Task: estimate the r2SCAN+rVV10 result for Mg2Ge5ZnO8 in P4mm (at 1.5 gigapascals).
Answer: median energy of optical transitions 5.594 eV

Task: estimate the rev-vdW-DF2 result for SrPbZn2O2S2 in P3m1 (-1.2% [11-20] uniaxial strain).
Answer: median energy of optical transitions 5.482 eV, ΔE vs. the undeformed cell 0.756 meV/atom and tension-positive uniaxial stress -0.963 GPa

Q: What does HSE06 give for ytterbium(II) iodide in Pnnm (applied [001]–[100] shear of +5.4%)?
A: The median energy of optical transitions is 7.899 eV, the ΔE vs. the undeformed cell is 2.934 meV/atom and the shear stress σs is 0.421 GPa.

Q: What does rev-vdW-DF2 give for CN6O in Pnma (at 2 gigapascals)?
A: The median energy of optical transitions is 6.079 eV.

Q: What does rev-vdW-DF2 give for PICl6 in P-42_1m (at 2 gigapascals)?
A: The median energy of optical transitions is 6.506 eV.

Q: What does evGW@r2SCAN give for diaboleite (H4Pb2CuO4Cl2)?
A: The median energy of optical transitions is 12.91 eV.

Q: What does mTASK give for Ga4Al2N5P in Cm?
A: The median energy of optical transitions is 8.262 eV.

Task: estimate the PBEsol result for CsInBiH in P3m1 (-2% isotropic strain within the (0001) plane).
Answer: median energy of optical transitions 2.468 eV, ΔE vs. the undeformed cell 4.992 meV/atom and average in-plane stress (tensile positive) -1.190 GPa

Task: estimate the r2SCAN result for high-temperature barium metasilicate (ε_biax = +2.4% in the (001) plane, all other strains zero).
Answer: median energy of optical transitions 11.74 eV, ΔE vs. the undeformed cell 7.980 meV/atom and average in-plane stress (tensile positive) 3.482 GPa

Q: What does r2SCAN give for Bi2AlS4I in C2/m?
A: The median energy of optical transitions is 4.293 eV.

Q: What does SCAN give for TlNbF8 in Amm2?
A: The median energy of optical transitions is 8.351 eV.

Task: estimate the PBEsol result for SrBi2PbO6 in R3 (lattice fixed to that of SrBi2TiO6).
Answer: median energy of optical transitions 5.627 eV